Calculated properties

At the r²SCAN level, Mo at the Σ5 (310)[001] symmetric tilt grain boundary in fcc Rh (substituting for Rh, 4.38 solute atoms per nm²) shows a nearest-neighbour Mo–Rh spacing (minimum) of 2.61 angstrom, a Bader-analysis charge state of the molybdenum solute (negative = electrons gained) of 1.10 e and a normal expansion relative to the clean grain boundary of 0.04 angstrom.